Compound  System  Functional  Remark  Result
amorphous Ga-Zn-O with Ga:Zn = 5:1  Ga atom (bonded to 4 O; 3.88 Å from the defect) at an O vacancy holding one H (charge +1; as H on metal; the missing O was bonded to 3 Ga and 1 Zn; nearest metals Ga at 1.7 Å, Ga at 2.1 Å, Ga at 2.3 Å, Zn at 2.8 Å and Ga at 3.5 Å)  DFT (r2SCAN)  such values missed their lab check; a learned potential made the glass  ⁷¹Ga quadrupolar coupling constant C_Q 21.1 MHz; electric field gradient asymmetry parameter 0.61
a free-standing (101) film of 6 cation layers cut from tetragonal (P42/nmc) ZrO2  indexed on a 3.6 × 3.6 × 5.2 Å cell, 1×2 cell, bare, doped with 1 Si for Zr per 91 Å² cell, dopants in the second cation layer  r2SCAN+rVV10  not checked against measurements  solution energy with α-cristobalite consumed and monoclinic ZrO2 released 0.610 eV per Si; change in the vacuum level difference across the slab relative to the undoped slab (surface closer to the dopants minus surface farther away) 0.08 eV
amorphous InGaZnO4 (a-InGaZnO4)  Zn atom (bonded to 4 O; 3.67 Å from the defect) at an O vacancy holding one H (charge -1; as H on metal; the missing O was bonded to 2 Ga and 1 Zn; nearest metals Ga at 1.5 Å, Ga at 1.5 Å, Zn at 2.0 Å, Zn at 3.8 Å and In at 3.8 Å)  DFT (r2SCAN)  not checked against measurements; a learned potential made the glass; metals trap two of the electrons, and in HSE06 such forms are almost never as stable as charge +1; without the cell's charged background, about 0.2 eV higher per unit of positive charge; with the core hole its sign may differ  Zn 1s binding energy shift in the initial-state approximation, relative to the Zn mean in the pristine film -0.39 eV; initial-state chemical shift of the Zn 1s XPS binding energy from the same atom's defect-free value 0.04 eV
interstitial O in amorphous In-Ga-Zn oxide (In:Ga:Zn = 2:1:3)  at a site where it rests at charge 0 as a peroxide ion, with O bonded to Zn at 1.98 Å, Zn at 2.06 Å, Zn at 2.07 Å, and O bonded to Zn at 1.92 Å, In at 2.20 Å, Fermi level at the conduction band minimum, against ½O2  hybrid DFT (HSE06)  a learned potential made the glass; not checked against measurements, and a related check on crystals missed; one site in one model  formation energy at charge 0 0.63 eV; formation energy at charge -2 -0.96 eV
EtOH adsorbed on α-quartz SiO2(10-10) with 7.6 vicinal silanols per nm²  coverage 0.76 × 10¹⁴ cm⁻², molecular state  HSE06-D3//r2SCAN+rVV10  the same calculation in r2SCAN+rVV10 missed its lab check  ΔE_ads (negative means binding) -0.80 eV
adsorbate-free InP(110)  etch step COF2(g) → COF (on 1 P) + F (on 1 In) (COF2 breaking its C-F bond), 1.47 nm² surface cell  HSE06-D3(BJ)//r2SCAN+rVV10  not checked against measurements; the adsorbed state is a chemically bound adduct; the path starts from an adduct  ΔE_ads before reaction (negative if bound) -0.51 eV
the reaction SiHCl3* → SiHCl2* + Cl* on Ni-terminated δ-Ni2Si(100) (axes b < a < c) precovered with 2.9 PF3 per nm²  1.05 nm² cell  harmonic transition-state theory on rev-vdW-DF2  this method missed its lab check on clean surfaces' barriers; the layer rearranges into a higher form than its reference, and a lower one may exist; an adsorbed state may be short-lived; it may split as it lands  log10 of the forward rate coefficient in s⁻¹ at 200 °C 7.9; log10 of the forward rate coefficient in s⁻¹ at 300 °C 8.8; log10 of the forward rate coefficient in s⁻¹ at 400 °C 9.3
CHOH adsorbed on Ru(10-15) precovered with 1.8 (EtCp) per nm²  1.69 nm² cell  RPBE//rev-vdW-DF2  the same calculation in rev-vdW-DF2 missed its lab check on clean surfaces  energy of formation from CH4(g), H2O(g) and H2(g) 1.58 eV